Computed values

A surface Ta atom (bonded to 5 N, and to Cl of the adsorbate; 0.6 Å below the adsorbate-free surface's top heavy atom; one of 4 alike) beside intact adsorbed HfCl4 on distorted cubic TaN(100) without adsorbates (coverage = 0.65/nm2) was studied in r2SCAN+rVV10 (remark: the thin slab distorts; the surface is metastable, as it has a lower form), where its Ta-N bond length (min) equals 2.21 Å, its largest bonded Ta–N distance equals 2.30 Å and its Ta–Cl bond length to the adsorbate equals 2.53 Å.
A Ta atom (in C8H24N4Ta; bonded to 4 N, and to N of the surface) of the adsorbed product of the step N-H* + Ta(NMe2)5 → N-Ta(NMe2)4* + HNMe2 on (0001) face of beta-Si3N4 bearing 6.0 NH2 and 6.0 NH species per square nanometre (coverage = 0.67/nm2) was studied in r2SCAN+rVV10 (remark: the product may have lower forms), where its Ta-N bond length (min) equals 2.00 Å, its largest bonded Ta–N distance equals 2.10 Å, its d(Ta–N_surf) equals 1.99 Å and its Δz above the uppermost heavy atom of the adsorbate-free surface equals 2.1 Å.